Calculated properties

Mg5Se4S (space group Immm) by HSE06 hybrid DFT -> calculated electronic band gap 2.69 eV